First-principles data

crystal; system; functional; remark; initial-state chemical shift of the Ga 1s binding energy from its mean in the defect-free film [eV]; initial-state Ga 1s core-level binding energy shift relative to the same atom in the defect-free structure [eV]
InGaZnO4 in the amorphous state; "Ga atom (bonded to 4 O; 3.38 Å from the defect) at interstitial H (charge +1; as a hydroxyl; nearest metals Ga at 2.3 Å, Zn at 2.4 Å, Zn at 2.6 Å, In at 2.8 Å and In at 2.8 Å)"; r2SCAN; "not checked against measurements; a learned potential made the glass; includes a lasting rearrangement of the glass; without the cell's charged background, about 0.2 eV higher per unit of positive charge; with the core hole its sign may differ"; 0.25; -0.07